First-principles data

Zn3P2O8 [P-1, no. 2] by DFT-PBEsol → E_form -1.99 eV/atom [experiment: Zn3P2O8 (phase not stated): formation enthalpy -2892 kJ/mol (298 K)]
Lu3LaO6 [Cm, no. 8] by PBEsol+D3(BJ) (remark: doubtful: it includes the strain energy of another functional's geometry) → E_form -3.67 eV/atom
KInF3 [R-3] by DFT-r2SCAN → E_form -2.71 eV/atom
Ag4Hg2SiGeS6Te2 [Pm] by DFT-HSE06 → E_form -0.30 eV/atom